Computed values

Hf4SnGeSi2O16 [#115], neutral Si on the Hf site (site 3 of 3), 24-atom supercell, referenced to the pure elements by r²SCAN (remark: doubtful: it includes the strain energy of another functional's geometry) -> formation energy 6.49 eV
lithium manganese niobium oxide (Li2Mn3NbO8) [#12], neutral missing Li atom, 28-atom supercell, referenced to the pure elements by GGA-PBE -> formation energy 3.01 eV
GeSi4C4Sn [#8], neutral missing C atom (site 2 of 4), 30-atom supercell, referenced to the pure elements by GGA-PBEsol -> formation energy 2.91 eV
In4Sb3As [#215], neutral Sb on the As site, 32-atom supercell, referenced to the pure elements by LDA (remark: doubtful: it includes the strain energy of another functional's geometry) -> formation energy -0.08 eV
BaAg2TiS4 [I222], neutral Ba vacancy, 32-atom cell, from the pure elements by PET-OMat-S (machine-learned potential) -> formation energy 5.78 eV
hafnium tantalum titanium selenide (Hf2Ta2TiSe10) [#156], neutral missing Se atom (site 9 of 10), 45-atom supercell, referenced to the pure elements by PET-OMat-S (machine-learned potential) (remark: doubtful: it includes the strain energy of another functional's geometry) -> formation energy 2.37 eV
Hf2Si3C5 [#156], neutral missing Hf atom (site 1 of 2), 30-atom supercell, referenced to the pure elements by r²SCAN -> formation energy 8.32 eV
indium scandium nitride (InScN2) [#8], neutral missing N atom (site 3 of 6), 36-atom supercell, referenced to the pure elements by r2SCAN+D3(BJ)-ATM (remark: doubtful: it includes the strain energy of another functional's geometry) -> formation energy 2.78 eV
magnesium sulfide (MgS) [#186], neutral missing Mg atom (site 1 of 2), S-rich limit, 32-atom supercell by GGA-PBEsol -> formation energy 3.16 eV
TaWMo intermetallic [#107], neutral missing W atom, 27-atom supercell, referenced to the pure elements by r²SCAN -> formation energy 4.14 eV
Cu, neutral C at an interstitial site, 27-atom supercell, referenced to the pure elements by GGA-PBE (remark: doubtful: it includes the strain energy of another functional's geometry) -> formation energy 3.29 eV
C15b Laves phase CaMgNi4, neutral Ni on the Mg site, 24-atom supercell, referenced to the pure elements by PET-OMat-S (machine-learned potential) -> formation energy 1.50 eV
indium gallium arsenide (In3GaAs4) [#215], neutral missing As atom, 32-atom supercell, referenced to the pure elements by PET-OMat-S (machine-learned potential) -> formation energy 2.11 eV
NiGaS2Br2 [#25], neutral missing S atom (site 2 of 2), 24-atom supercell, referenced to the pure elements by PET-OMat-S (machine-learned potential) (remark: doubtful: it includes the strain energy of another functional's geometry) -> formation energy 0.55 eV
indium gallium arsenide (InGa3As4) [#38], neutral missing Ga atom (site 2 of 2), 32-atom supercell, referenced to the pure elements by PET-OMat-S+D3(BJ) (machine-learned potential) -> formation energy 2.95 eV
scandium gallium nitride (ScGaN2) [#74], neutral missing Ga atom (site 1 of 2), 32-atom supercell, referenced to the pure elements by LDA (remark: doubtful: it includes the strain energy of another functional's geometry) -> formation energy 5.72 eV
zinc oxide (ZnO) [#216], neutral missing Zn atom, O-rich limit, 32-atom supercell by MACE-MPA-0 (machine-learned potential) -> formation energy 1.38 eV
2H-TaSe2 [#194], neutral O at an interstitial site, Ta-rich limit, 24-atom supercell by r²SCAN (remark: doubtful: it includes the strain energy of another functional's geometry) -> formation energy -1.30 eV
hafnium zirconium oxide (HfZrO4) [#113], neutral missing Hf atom, 24-atom supercell, referenced to the pure elements by LDA (remark: doubtful: it includes the strain energy of another functional's geometry) -> formation energy 18.00 eV
Ge3Si3N8 [#166], neutral Si on the Ge site (4-fold site), 28-atom supercell, referenced to the pure elements by GGA-PBE -> formation energy -1.73 eV
tungsten sulfide (WS2) [#194], neutral Li at an interstitial site, W-rich limit, 24-atom supercell by PET-OMAD-S+D3(BJ) (machine-learned potential) -> formation energy -1.25 eV
lead tin selenide (PbSnSe2) [#1], neutral missing Sn atom (site 1 of 3), 24-atom supercell, referenced to the pure elements by PET-OMAD-S (machine-learned potential) -> formation energy 1.00 eV
TaSiC2 [P3m1], neutral Si interstitial, 36-atom cell, from the pure elements by PET-MAD-S 1.6 (machine-learned potential) -> formation energy 2.19 eV
inverse Heusler Mn2RuSi, neutral Ru on the Si site, 32-atom supercell, referenced to the pure elements by GGA-PBEsol (remark: doubtful) -> formation energy 3.19 eV